Computed values

SiH2N(CH3)2 adsorbed on the Si-terminated C54 TiSi2(111) surface by optB88-vdW//rev-vdW-DF2 (remark: the same calculation in rev-vdW-DF2 missed its lab check) → reaction energy of formation from gaseous CH4, NH3, SiH4 and H2 0.36 eV
CH2CHCHCH adsorbed on Si-terminated tetragonal MoSi2(112) by r²SCAN+rVV10//rev-vdW-DF2 (remark: the same calculation in rev-vdW-DF2 missed its lab check) → reaction energy of formation from gaseous CH4 and gaseous H2 3.68 eV
one F atom replacing one O atom in amorphous In-Zn oxide (In:Zn atomic ratio 1:3), on a fourfold O site with Zn (1.99, 2.02 Å) and In (2.13, 2.30 Å) neighbors in the pristine host, Fermi energy at the conduction band edge, with respect to ½F2 and ½O2 by DFT (r2SCAN) (remark: a learned potential made the glass; not checked against measurements; one site in one model) → energy of formation for charge state +1 -0.88 eV
near-interface oxygen vacancy in a-SiO2/a-InGaZnO4, structural model 2, d = 5.2 Å from interface 1 into a-InGaZnO4, first shell 1 Ga / 1 In / 2 Zn, EF = EV (a-InGaZnO4), μ ref. O2 molecule by hybrid DFT (HSE06) (remark: one site in one model; a nearby site is lower; a lower state of another sort isn't counted; not converged with the cell's size; a lower structure may be missing; not checked against measurements) → formation energy for a defect charge of +2 -1.55 eV
NH/ε-TaN(10-11) (N-terminated surface) by optB88-vdW//rev-vdW-DF2 (remark: the same calculation in rev-vdW-DF2 missed its lab check) → reaction energy of formation from gaseous NH3 and gaseous H2 -1.73 eV
SiCH3 adsorbed on Mo(110) precovered with 12.5 C per nm², 1.12 nm² cell by rev-vdW-DF2 (remark: this method missed its lab check on clean surfaces; the surface itself rearranges; the layer rearranges into a lower form than its reference; the layer has a lower arrangement that the search missed; may include a further rebuilding of the surface) → E_f [CH4(g)/SiH4(g)/H2(g) reference] -1.69 eV, shift in adsorption energy vs. the clean surface (positive if weaker) -0.34 eV
Al(CH3CH(CH2)CH3)* on Al/Co-terminated CoAl(110) by rev-vdW-DF2 (remark: this method missed its lab check) → formation energy relative to Al(s), CH4(g) and H2(g) 0.87 eV
a-Al2O3/a-In3GaZn2O8 interface with a nearby oxygen vacancy, distance to interface 2 = 3.2 Å, in a-Al2O3, Al coordination number 3, EF − E_VBM(a-In3GaZn2O8) = 0, μ from the O2 molecule by hybrid DFT (HSE06) (remark: one site in one model; a nearby site is lower; a lower state of another sort isn't counted; not converged with the cell's size; a lower structure may be missing; not checked against measurements) → formation energy for a defect charge of +2 -0.57 eV
an interstitial O2 molecule in amorphous InGaZnO4 (cooled at 3 K/ps), at a site beside a void where it rests at charge 0 as a triplet O2 molecule, with O bonded to no metal, and O bonded to no metal, Fermi level at the conduction band minimum, against O2 gas by DD-PBE0 (remark: a learned potential made the glass; not checked against measurements, and a related check on crystals missed; without dispersion; one site in one model) → energy of formation for charge state 0 1.12 eV
an O vacancy near the interface of SiO2 on the polar faces of 4H-SiC, 0.7 Å into the amorphous SiO2 from interface 2, the C face, (000-1), of 4H-SiC against SiO2, at a site bonded to 1 C + 1 Si, Fermi level at the VBM of 4H-SiC, against O2 molecules by DFT (r2SCAN) (remark: one site in one model; the defect moves or rebonds away from this site; not checked against measurements) → formation energy for a defect charge of -2 9.47 eV
SiH2OH adsorbed on Si-terminated tetragonal WSi2(112) by optB88-vdW//rev-vdW-DF2 (remark: the same calculation in rev-vdW-DF2 missed its lab check; some starts fell apart, so it may be short-lived) → E_f [H2O(g)/SiH4(g)/H2(g) reference] -1.66 eV
CH3C(CH)CH2 adsorbate on Al3Ta(110), Al-terminated by rev-vdW-DF2 (remark: this method missed its lab check) → reaction energy of formation from gaseous CH4 and gaseous H2 3.76 eV
CCH2OH_ads on ruthenium (0001) by RPBE//rev-vdW-DF2 (remark: the same calculation in rev-vdW-DF2 missed its lab check) → E_f [CH4(g)/H2O(g)/H2(g) reference] 2.78 eV
interstitial O2 in amorphous In-Ga-O (In:Ga = 1:1), at a void-edge site hosting molecular O2 (S = 1) at q = 0, neither O coordinated to a metal, EF = EC, O2 gas reference by DFT (r2SCAN) (remark: a learned potential made the glass; not checked against measurements, and a related check on crystals missed; without dispersion; one site in one model) → energy of formation for charge state 0 0.75 eV, energy of formation for charge state -1 0.25 eV, energy of formation for charge state -2 -0.19 eV
SiHCl2 adsorbed on Si-terminated IrSi(011) (axes b < a < c) by r²SCAN+rVV10//rev-vdW-DF2 (remark: the same calculation in rev-vdW-DF2 missed its lab check; some starts fell apart, so it may be short-lived) → E_f [HCl(g)/SiH4(g)/H2(g) reference] -3.62 eV
B2 adsorbed on Al/Ir-terminated IrAl(110) by rev-vdW-DF2 (remark: this method missed its lab check) → reaction energy of formation from gaseous BH3 and gaseous H2 -1.16 eV